Calculated properties

Rh₇Ce₃Sb₄ (C2/m) by DFT-r2SCAN -> formation energy from the elements -0.83 eV/atom
Zr₂HfN₄ (I4̄2d) by DFT-r2SCAN -> formation energy from the elements -1.76 eV/atom
N₈O₁₆PtAs₇F₄₈ (P1̄) by r2SCAN+rVV10 -> formation energy from the elements -1.62 eV/atom
ErAsSe (Pnma) by DFT-r2SCAN -> formation energy from the elements -1.63 eV/atom
AlInSrTe₄ (P4/nbm) by DFT-r2SCAN -> formation energy from the elements -0.97 eV/atom
Cu₂Li₅Ge₂ (P3̄m1) by DFT-r2SCAN -> formation energy from the elements -0.32 eV/atom
NiLuP (P6₃/mmc) by DFT-r2SCAN -> formation energy from the elements -1.28 eV/atom
Ag₆SbF₁₂ (R3̄) by r2SCAN+rVV10 -> formation energy from the elements -1.60 eV/atom
SrPdGa3 (Cmcm) by r2SCAN+rVV10 -> formation energy from the elements -0.66 eV/atom
InSc₂Se₄ (Cmcm) by DFT-r2SCAN -> formation energy from the elements -1.49 eV/atom
LaCuIn4 (Cmcm) by DFT-r2SCAN -> formation energy from the elements -0.42 eV/atom
BiCa₂ (I4/mmm) by r2SCAN+rVV10 -> formation energy from the elements -0.94 eV/atom
NiCaAs (I4₁md) by DFT-r2SCAN -> formation energy from the elements -0.90 eV/atom
V₄₀BC₁₆ (P1), non-spin-polarized by DFT-r2SCAN -> formation energy from the elements -0.46 eV/atom
Ta₁₆PdBa₇O₄₈ (P31m) by B3LYP -> formation energy from the elements -3.19 eV/atom
V₂In₂O₇ (C2/m) by DFT-r2SCAN -> formation energy from the elements -2.27 eV/atom